DFT results

We ran ωB97M-V/C-PCM//B3LYP-D4 on Si–Sn oxidation by HO2⁻(aq) in SiGeSn modeled as the SiF3-SnH3 cluster (stepwise oxidation mechanism, 3 additional explicit waters, etchant concentration 1 mol/L) (remark: this method missed its lab check) and found that its Gibbs free energy change ΔG from the free reactants to the 7th intermediate (adduct) at 25 °C is -69.6 kJ mol⁻¹, its Gibbs energy of the eighth transition state relative to the separated reactants (Sn-O forms, Si-Sn breaks and O-O breaks, 25 °C) is -30.1 kJ/mol and its ΔG_PC relative to isolated reactants (T = 25 °C) is -528.8 kJ mol⁻¹.
When the H3PO4-aided reaction of Si(NH2)2(OH)-N(SiH3)2 (SiN cluster model) with liquid water to break the Si-N bond (associative pathway, 3 additional explicit waters, etchant concentration 1 mol/L) is calculated with ωB97M-V/C-PCM//B3LYP-D4 (remark: this method missed its lab check), the Gibbs free energy change ΔG from the free reactants to the 7th intermediate (adduct) at 25 °C is 4.4 kJ mol⁻¹, the Gibbs energy of the eighth transition state relative to the separated reactants (H transfer, 25 °C) is 14.7 kJ/mol, the Gibbs energy of the eighth intermediate relative to the separated reactants (adduct, 25 °C) is -18.6 kJ/mol, the Gibbs energy of the ninth transition state relative to the separated reactants (Si-N breaks, 25 °C) is -3.3 kJ/mol and the ΔG_PC relative to isolated reactants (T = 25 °C) is -60.6 kJ mol⁻¹.
We ran r²SCAN-D4/SMD//B3LYP-D4 on the aqueous-phase F⁻ attack that cleaves the Si–N bond of the SiN_x model cluster Si(NH2)2F-NHSiH3 (associative pathway, 6 additional explicit waters, etchant concentration 1 mol/L) (remark: this method missed its lab check) and found that its Gibbs free energy change ΔG from the free reactants to the 7th intermediate (adduct) at 25 °C is 11.1 kJ mol⁻¹, its Gibbs energy of the eighth transition state relative to the separated reactants (H transfer, 25 °C) is 11.0 kJ/mol, its Gibbs energy of the eighth intermediate relative to the separated reactants (adduct, 25 °C) is 17.0 kJ/mol and its ΔG_PC relative to isolated reactants (T = 25 °C) is -28.5 kJ mol⁻¹.
When aqueous-phase scission of the silicon–nitrogen bond in Si(NH2)3-NHSi(CH3)3 (a molecular model for SiCN) by H3PO4 (associative pathway, 3 additional explicit waters, etchant concentration 1 mol/L) is calculated with LC-ωPBE-D3(BJ)/SMD//B3LYP-D4 (remark: this method missed its lab check), the Gibbs free energy change ΔG from the free reactants to the 7th intermediate (adduct) at 25 °C is -117.6 kJ mol⁻¹, the Gibbs energy of the eighth transition state relative to the separated reactants (H transfer, 25 °C) is -81.0 kJ/mol, the Gibbs energy of the eighth intermediate relative to the separated reactants (adduct, 25 °C) is -89.3 kJ/mol, the Gibbs energy of the ninth transition state relative to the separated reactants (Si-N breaks, 25 °C) is -61.8 kJ/mol and the ΔG_PC relative to isolated reactants (T = 25 °C) is -126.3 kJ mol⁻¹.